Computed values

CaF<sub>2</sub> (space group Fm-3m) by PBEsol -> m<sub>e</sub>* 0.55 mₑ
MgCdS<sub>2</sub> (space group Cm) by TASK (remark: doubtful: the differences between the cells may be largely numerical noise or rounding) -> m<sub>e</sub>* 0.31 mₑ